Calculated properties

SevenNet-l3i5 (machine-learned potential) predicts that orthorhombic Ni5Pt6P (Immm, No. 71) has an atomic volume of 14 Å³ per atom.
DFT (PBEsol) predicts that a neutral S interstitial (S_i) in monoclinic AlRbS2 (C2, No. 5) (32-atom host supercell) has a largest displacement of a host atom of 2.463 Å.
DFT (PBEsol) gives rhombohedral BiInTe2 (R-3m, No. 166) a wavenumber of the lowest-lying optical phonon at the Brillouin zone centre (negative if imaginary) of 54.91 cm^-1.
hybrid DFT (HSE06) gives a (100) thin film of NiScC2 (thickness of about 8 Å, with substitution of the outermost Ni by Fe) a theoretical band gap of 0.0 eV.
DFT (r2SCAN) predicts that triclinic Tl4STe (P-1, No. 2) has a theoretical band gap of 0.0 eV.
DFT (PBEsol) gives RaAs2O6 (P-31m) an enthalpy of formation of -1.8 eV atom⁻¹.
SOGGA predicts that a neutral Ti vacancy (site 5 of 5) in ZrTi7C4 (Pm) (36-atom cell) has a density of electronic states g(E) within roughly 0.4 eV on either side of the Fermi level of 0.664 states/eV per atom.
AM05+U predicts that a Mn-for-As substitution (Mn_As) (site 3 of 4) in monoclinic zinc diarsenide (ZnAs2) (P2_1/c, No. 14) (1 in every 16 substituted) has a net μ_spin per cell of 4.008 Bohr magnetons and a largest single-site spin moment (m_max) of 4.361 Bohr magnetons.
DFT (LDA) predicts that the (001) surface of Al2Ge2O7 (C2/c) (9.1 Å film) has a valence band maximum below the vacuum level of 8.2 eV.
r²SCAN+SOC predicts that hexagonal Zn6TaTi2 (P6/mmm, No. 191) has an enthalpy of formation of -0.2 eV atom⁻¹.
PBEsol+SOC gives a tetragonal Al3FeMn2(110) slab (P4/mmm, No. 123) (slab thickness = 4.0 Å) a magnetic moment per atom of 1.3 Bohr magnetons per atom.
r²SCAN+rVV10 gives an Ir-for-Ca substitution (Ir_Ca) (10-fold site) in orthorhombic Ca3SiO (Imma, No. 74) (1 in every 18 substituted) a net μ_spin per cell of 1.03 Bohr magnetons and a largest single-site spin moment (m_max) of 0.378 Bohr magnetons.
HISS gives an orthorhombic InZn2AgSr(100) slab (Imm2, No. 44) (slab thickness = 6.5 Å) a density of electronic states g(E) within roughly 0.2 eV on either side of the Fermi level of 0.415 states/eV per atom.
DFT (PBEsol) gives La8SiGeP4Se2 (P-1) a volumetric mass density of 5.635 g/cm3, a mean distance to the closest neighbouring atom of 2.993 Å, a unit-cell parameter a of 8.507 Å, a b-axis length of 8.535 Å, a c-axis length of 8.538 Å and a mean nearest-neighbour (NN) distance of germanium for a coordination number of 6 of 3.052 Å.
DFT (r2SCAN) predicts that a neutral Pt vacancy (next to 6 Pt and 6 Rh) in Rh3Pt5 (C2) (32-atom cell) has a mean radial shift ⟨Δr⟩ of the defect's first neighbours (negative if inward) of -0.061 Å and a largest displacement of a host atom of 0.095 Å.
r²SCAN+rVV10 predicts that Ba2Ag3In4Ga (C222) has a density of electronic states g(E) within roughly 0.4 eV on either side of the Fermi level of 0.519 states/eV per atom.
r²SCAN+rVV10 gives an In-for-Si substitution (In_Si) in monoclinic Pt3Si (1 in every 8 substituted) a substitution energy E_sub of 1.1 eV.
r²SCAN+D3(BJ)-ATM gives the neutral Te vacancy (V_Te) in tetragonal Cd4Se3Te (P-4m2, No. 115) (32-atom simulation cell, with respect to the elemental phases) an E_form of 2.9 eV.
r²SCAN+D3(BJ) predicts that neutral antisite Se on the W sublattice (Se_W) (next to 6 S) in orthorhombic VW3S6Se2 (Imm2, No. 44) (24-atom host supercell) has a mean radial shift ⟨Δr⟩ of the defect's first neighbours (negative if inward) of 0.113 Å and a largest displacement of a host atom of 0.150 Å.
r²SCAN+D3(BJ)-ATM gives a Si-for-P substitution (Si_P) in triclinic Ag2HPS4 (P1, No. 1) (1 in every 4 substituted) a theoretical largest gap near EF of 2.222 eV and a theoretical energy gap between occupied and unoccupied states of 0.000 eV.
DFT (r2SCAN) gives a neutral Si vacancy (4-fold site) in La2Ir4CuSi3 (P-4m2) (30-atom cell) a density of electronic states g(E) within roughly 0.4 eV on either side of the Fermi level of 0.396 states/eV per atom.
MS1 gives TaMnFeSn (F-43m) (remark: doubtful: it includes the strain energy of another functional's geometry) an enthalpy of formation of -0.2 eV atom⁻¹.
HSEsol gives orthorhombic Mg2SeS (Fmm2, No. 42) an atomic volume of 30 Å³ per atom.
SCAN predicts that a Zn-for-Pd substitution (Zn_Pd) (site 4 of 4) in tetragonal Sn2GaPd9 (P4/mmm, No. 123) (Zn doping level: 11.1%) has a density of electronic states g(E) within roughly 0.4 eV on either side of the Fermi level of 0.281 states/eV per atom.